DFT results

At the DFT-HSE06 level, Cs<sub>2</sub>AgCuO<sub>2</sub> in P2<sub>1</sub>/c shows a calculated min. direct gap of 2.44 eV. According to HSEsol, NaTl<sub>2</sub>SbCl<sub>6</sub> in Fm-3m has a calculated min. direct gap of 3.56 eV, a calculated band gap including spin-orbit coupling of 3.21 eV, a density ρ of 4.38 g/cm3 and an energy above the lowest-energy combination of other phases of 61 meV/atom. At the DFT-HSE06 level, Ac<sub>4</sub>O<sub>5</sub>Te in I-4 shows a calculated min. direct gap of 2.90 eV. According to r²SCAN+U+rVV10, ZnMnF5 in C2/c has a calculated min. direct gap of 2.27 eV. At the DFT-HSE06 level, hexagonal lanthanum oxysulphide shows a calculated min. direct gap of 4.42 eV. According to r²SCAN+U, MnKO₂ in P2₁/m has a calculated min. direct gap of 2.63 eV. At the DFT-HSE06 level, stannite Cu<sub>2</sub>HgSnSe<sub>4</sub> shows a calculated min. direct gap of 0.32 eV. When it is measured, the band gap is 0.17 eV (stannite, 300 K, direct). At the DFT-HSE06 level, NaBa<sub>4</sub>Sb<sub>3</sub>O<sub>12</sub> in Im-3m shows a calculated min. direct gap of 3.75 eV, a density ρ of 6.59 g/cm3 and an energy above the lowest-energy combination of other phases of -23 meV/atom. Measurements on it find a density of 6.65 g/cm³ (cubic).